rev-vdW-DF2 run on reaction AlH(Cp)* → Al(Cp)* + H* on Al-terminated RuAl(100) finished: Al-H distance in the transition state (breaking bond) = 2.56 Å, magnitude of the transition state's imaginary frequency (rigid slab) = 84 cm-1, net Bader charge on the adsorbate in the transition state = -0.82 e, zero-point correction to the forward barrier = -0.04 eV
rev-vdW-DF2 run on the reaction AlH(CH3)2* → Al(CH3)2* + H* on Al/Ni-terminated NiAl(110) finished: Al-H distance in the transition state (breaking bond) = 2.54 Å, magnitude of the transition state's imaginary frequency (rigid slab) = 326 cm-1, net Bader charge on the adsorbate in the transition state = 0.12 e, zero-point correction to the forward barrier = -0.05 eV
rev-vdW-DF2 run on AlH3_ads → AlH2_ads + H_ads on aluminum-terminated Al3Ti(110) finished: Al-H distance in the transition state (breaking bond) = 1.85 Å, magnitude of the transition state's imaginary frequency (rigid slab) = 119 cm-1, net Bader charge on the adsorbate in the transition state = -0.94 e, zero-point correction to the forward barrier = -0.06 eV
rev-vdW-DF2 run on the reaction AlH2* → AlH* + H* on Al/Sc-terminated Al3Sc(111) finished: Al-H distance in the transition state (breaking bond) = 2.32 Å, magnitude of the transition state's imaginary frequency (rigid slab) = 480 cm-1, zero-point correction to the forward barrier = -0.06 eV